{"compound": "amorphous 2:1:1 indium-gallium-zinc oxide", "system": "H atom (neighbours Zn at 1.67 Å (which has 3 O), In at 1.83 Å (4 O); nearest O at 2.32 and 2.72 Å) at an O vacancy with one H 3.4 Å away (charge 0; as H on metal; the missing O was bonded to 3 In and 1 Zn; the metals nearest to the vacant site are Ga at 1.7 Å, In at 1.8 Å, In at 2.3 Å, Zn at 2.9 Å and In at 3.6 Å)", "method": "HSE06 on r²SCAN geometries", "remark": "not checked against measurements; a learned potential made the glass; this form is never the stable one in HSE06", "isotropic ¹H HFCC [MHz]": 9.6, "¹H HFCC (smallest-magnitude principal component) [MHz]": 8.0, "A_mid(¹H) (hyperfine principal value of intermediate magnitude) [MHz]": 8.6, "¹H A-tensor principal value (largest by absolute value) [MHz]": 12.1}
{"compound": "amorphous In-Ga-Zn oxide (In:Ga:Zn = 1:1:2)", "system": "H atom (neighbours Zn at 1.63 Å (which has 2 O), Ga at 1.77 Å (4 O); nearest O at 2.38 and 2.54 Å) at an O vacancy with one H 2.1 Å away (charge 0; as H on metal; the missing O was bonded to 1 In, 1 Ga and 2 Zn; the metals nearest to the vacant site are Zn at 1.6 Å, Zn at 1.9 Å, In at 2.2 Å, Ga at 3.0 Å and Ga at 3.5 Å)", "method": "LAK on r²SCAN geometries", "remark": "not checked against measurements; a learned potential made the glass; it may ionize in a larger cell; this form is never the stable one in HSE06", "isotropic ¹H HFCC [MHz]": 81.3, "¹H HFCC (smallest-magnitude principal component) [MHz]": 78.3, "A_mid(¹H) (hyperfine principal value of intermediate magnitude) [MHz]": 78.6, "¹H A-tensor principal value (largest by absolute value) [MHz]": 87.0}
{"compound": "amorphous 3:2:1 indium-gallium-zinc oxide", "system": "H atom (neighbours Ga at 1.76 Å (which has 4 O), In at 1.84 Å (5 O); nearest O at 2.30 and 2.33 Å) at an O vacancy with one H 3.4 Å away (charge 0; as H on metal; the missing O was bonded to 2 In and 2 Ga; the metals nearest to the vacant site are Ga at 1.9 Å, In at 2.0 Å, Zn at 2.2 Å, Ga at 2.9 Å and Zn at 3.7 Å)", "method": "DFT-r2SCAN", "remark": "not checked against measurements; a learned potential made the glass; this form is never the stable one in HSE06", "isotropic ¹H HFCC [MHz]": 29.2, "¹H HFCC (smallest-magnitude principal component) [MHz]": 27.5, "A_mid(¹H) (hyperfine principal value of intermediate magnitude) [MHz]": 28.2, "¹H A-tensor principal value (largest by absolute value) [MHz]": 32.0}
{"compound": "amorphous InGaZnO4 of low density (5.24 g/cm³)", "system": "H atom (neighbours Ga at 1.67 Å (which has 3 O), Ga at 1.90 Å (2 O); nearest O at 2.66 and 2.75 Å) at an O vacancy holding one H (charge 0; as H on metal; the missing O was bonded to 2 Ga and 1 Zn; nearest metals Ga at 2.1 Å, Ga at 2.5 Å, Zn at 2.7 Å, Ga at 3.4 Å and In at 3.4 Å)", "method": "DFT-r2SCAN", "remark": "not checked against measurements; a learned potential made the glass; this form is never the stable one in HSE06", "isotropic ¹H HFCC [MHz]": 50.5, "¹H HFCC (smallest-magnitude principal component) [MHz]": 43.0, "A_mid(¹H) (hyperfine principal value of intermediate magnitude) [MHz]": 44.2, "¹H A-tensor principal value (largest by absolute value) [MHz]": 64.4}
{"compound": "amorphous 1:2:1 indium-gallium-zinc oxide", "system": "H that isn't a hydroxyl's at an O vacancy holding one H (charge 0; with one electron trapped on metals)", "method": "DFT-r2SCAN", "remark": "not checked against measurements; a learned potential made the glass; such forms are almost never the stable ones; some sites may ionize in a larger cell; some sites have a separate and much higher structure than the next lower charge's", "¹H isotropic hyperfine coupling a_iso averaged over 21 sites [MHz]": 50, "¹H isotropic hyperfine coupling a_iso (lowest of 21 sites) [MHz]": -5.0, "highest isotropic hyperfine constant a_iso of ¹H across 21 sites [MHz]": 147, "1σ width of the distribution of ¹H isotropic hyperfine couplings over 21 sites [MHz]": 46, "isotropic ¹H hyperfine constant averaged over the 5 sites coordinated by 1 Ga [MHz]": 24}
{"compound": "amorphous 3:1:1 indium-gallium-zinc oxide", "system": "H atom (neighbours Zn at 1.67 Å (which has 3 O), Zn at 2.00 Å (4 O); nearest O at 2.68 and 2.69 Å) at an O vacancy holding one H (charge 0; as H on metal; the missing O was bonded to 1 In and 3 Zn; nearest metals Zn at 2.0 Å, Zn at 2.0 Å, In at 2.2 Å, Zn at 2.8 Å and In at 3.0 Å)", "method": "HSE06 on r²SCAN geometries", "remark": "not checked against measurements; a learned potential made the glass; it may ionize in a larger cell; this form is never the stable one in HSE06", "isotropic ¹H HFCC [MHz]": 81.3, "¹H HFCC (smallest-magnitude principal component) [MHz]": 78.7, "A_mid(¹H) (hyperfine principal value of intermediate magnitude) [MHz]": 79.4, "¹H A-tensor principal value (largest by absolute value) [MHz]": 85.7}
{"compound": "amorphous indium zinc oxide with an atomic In:Zn ratio of 1:1", "system": "H atom (neighbours Zn at 1.68 Å (which has 3 O), In at 2.04 Å (5 O); nearest O at 2.72 and 2.87 Å) at an O vacancy holding one H (charge 0; as H on metal; the missing O was bonded to 2 In and 1 Zn; nearest metals Zn at 1.9 Å, In at 2.1 Å, In at 2.9 Å, In at 3.2 Å and In at 3.4 Å)", "method": "LAK on r²SCAN geometries", "remark": "not checked against measurements; a learned potential made the glass; it may ionize in a larger cell; this form is never the stable one in HSE06", "isotropic ¹H HFCC [MHz]": 53, "¹H HFCC (smallest-magnitude principal component) [MHz]": 49.9, "A_mid(¹H) (hyperfine principal value of intermediate magnitude) [MHz]": 50.1, "¹H A-tensor principal value (largest by absolute value) [MHz]": 59.1}
{"compound": "amorphous 1:3:6 indium-gallium-zinc oxide", "system": "H atom (neighbours Ga at 1.55 Å (which has 3 O); nearest O at 2.40 and 2.58 Å) at an O vacancy holding one H (charge 0; as H on metal; the missing O was bonded to 2 Ga and 1 Zn; nearest metals Ga at 1.7 Å, Zn at 2.0 Å, Ga at 2.3 Å, Zn at 3.2 Å and Ga at 3.3 Å)", "method": "DFT-r2SCAN", "remark": "not checked against measurements; a learned potential made the glass; this form is never the stable one in HSE06", "isotropic ¹H HFCC [MHz]": 3.6, "¹H HFCC (smallest-magnitude principal component) [MHz]": 2.5, "A_mid(¹H) (hyperfine principal value of intermediate magnitude) [MHz]": 2.7, "¹H A-tensor principal value (largest by absolute value) [MHz]": 5.6}